Calculated properties

Within revPBE, MnCoS in F-43m is found to have an electronic DOS in a window of about ±0.4 eV centered on the Fermi energy of 0.639 states/eV per atom, a spin polarization around the Fermi energy of 94.98 % and a maximum site-projected spin moment of 3.260 μ_B.
CuPt-ordered GaInAs2 in R3m was studied in MACE-MPA-0 (machine-learned potential), where its V/N equals 26.8 A^3/atom.
Lu$_{4}$ScGaAl$_{2}$O$_{12}$ in #146 ([1$\bar{1}$00] axis strained uniaxially by +2.4%) was studied in BLYP, where its calculated energy band gap equals 3.90 eV.
Within PBE, delafossite PtCoO$_{2}$ (-2.25% equibiaxial strain in (0001)) is found to have a V/N of 10.2 A^3/atom.
CuAsSe2 in I-42d was studied in AM05, where its relative energy vs. the R3m polymorph equals 21.57 meV/atom.
Y$_{2}$TaAsO$_{8}$ in #8 was studied in HSEsol, where its calculated direct gap E$_{g}$,dir equals 4.757 eV.
Within PBEsol, HCrO$_{2}$ in #6 ([001] axis strained uniaxially by -1.2%) is found to have a maximum first-shell Cr–neighbour separation r$_{max}$ of 1.981 Å and a mean transverse normal strain of 0.486 %.
K$_{4}$P$_{3}$Br$_{3}$ in #8 (under 4.5 GPa) was studied in PBE (remark: doubtful), where its maximum first-shell K–neighbour separation r$_{max}$ equals 3.738 Å.
Within PBEsol, LiCaP in #189 (+1% equibiaxial strain in (0001)) (remark: without LO-TO splitting) is found to have a top zone-centre optical mode of 390 cm⁻¹.
CaMnF$_{4}$ in #140 (-2.4% equibiaxial strain in (001)) was studied in PBE, where its magnetic moment equals 0.83 μB per atom.
AlBN2 in R3m (-1% biaxial strain in the (0001) plane) was studied in PBE, where its V/N equals 8.2 A^3/atom.
ZrGeSiO$_{6}$ in #3 was studied in PBEsol, where its average distance from the Zr site to its 4 nearest neighbors equals 1.946 Å.
Within PBE, Hf$_{5}$S$_{9}$Se in #156 is found to have a m$_{h}$* (harmonic average over directions) of 0.311 m₀.
Within PBEsol, Ta$_{4}$InTe$_{4}$Se$_{4}$ in #216 is found to have a V/N of 25.5 A^3/atom.
BiPCr$_{2}$O$_{6}$ in #146 was studied in PET-OMat-S (machine-learned potential) (remark: not the ground state), where its G$_{H}$ equals 31.42 GPa, its VRH Young's modulus equals 85.00 GPa, its elastic stiffness constant C$_{11}$ equals 195.5 GPa, its elastic stiffness constant C$_{12}$ equals 88.47 GPa, its elastic stiffness constant C$_{13}$ equals 42.29 GPa and its elastic stiffness constant C$_{33}$ equals 148.5 GPa.
Within PBE, PdCuIn in P3m1 is found to have a V/N of 16.2 A^3/atom.